Task: estimate the r2SCAN+D3(BJ)-ATM result for a sheet of TaTi2Sn2Se10 [C2/m] (1 layer).
Answer: work function Φ 5.5 eV

Q: What does HISS give for the (100) facet of TaTi₄N₄ [I4/m] (10.0 Å film)?
A: The work function Φ is 2.8 eV.

Q: What does PBEsol give for the (010) facet of Ru₂Zr₃Si₄ [C2/m] (4.0 Å film)?
A: The work function Φ is 4.4 eV.

Q: What does r2SCAN give for the (110) facet of AuPd₅Mg₄ [P4/mmm] (9.1 Å film)?
A: The work function Φ is 4.2 eV.

Task: estimate the MS0 result for a slab model of the (100) surface of Al₃V₂ (about 9 Å thick ({310} on the underlying cubic axes), with Ga for the outermost Al).
Answer: work function Φ 3.9 eV

Q: What does PBEsol give for the (100) facet of NiZnLaGe₂ [I4̄m2] (8.3 Å film)?
A: The work function Φ is 3.9 eV.

Task: estimate the r2SCAN result for the (100) facet of Mo₈WTa₂ [C2/m] (15.5 Å film).
Answer: work function Φ 4.0 eV

Task: estimate the HSE06 result for the (100) facet of Fe₄ScP₂ [P4₂/mnm] (10.2 Å film) (remark: doubtful).
Answer: work function Φ 4.8 eV

Task: estimate the PBEsol result for the (110) surface of Y2CoAl [P4/mmm] (9.6 Å film).
Answer: work function Φ 3.4 eV

Task: estimate the LDA result for a slab model of the (100) surface of GaAu₄Hf (about 7 Å thick ({110} on the underlying tetragonal axes), with Pd for the outermost Au).
Answer: work function Φ 4.5 eV

Task: estimate the BLYP result for the (110) facet of ZnSc₂Mg [Fm3̄m] (7.3 Å film).
Answer: work function Φ 2.8 eV

Q: What does PBEsol give for the (101̄0) facet of In₃RhCa₃Ge₂ [P6̄2m] (19.0 Å film)?
A: The work function Φ is 3.3 eV.